Computed values

Ru3Cr5 (#123) by DFT-r2SCAN (remark: without LO-TO splitting) => ω_max(Γ) 336 cm-1
Zn3Hg2Se4Te (#160), pressurized to 4 GPa by DFT-PBEsol (remark: without LO-TO splitting) => ω_max(Γ) 247 cm-1
CdScAsS (R3m) by AM05 (remark: without LO-TO splitting) => ω_max(Γ) 332 cm-1
In2BP3 (I-4m2) by DFT-PBEsol (remark: without LO-TO splitting) => ω_max(Γ) 603 cm-1
InAu2Pd (#119) by PET-OMAD-S (machine-learned potential) (remark: without LO-TO splitting) => ω_max(Γ) 159 cm-1
In3Ga2N4As (R3m), +2.25% uniaxial strain along [0001] by DFT-r2SCAN (remark: without LO-TO splitting) => ω_max(Γ) 642 cm-1
half-Heusler PtHfGe, pressurized to 5 GPa by DFT-PBEsol (remark: without LO-TO splitting) => ω_max(Γ) 194 cm-1
ZnMg4O5 (#166), (0001) biaxial strain, ε = -0.8% by DFT-PBEsol (remark: without LO-TO splitting) => ω_max(Γ) 677 cm-1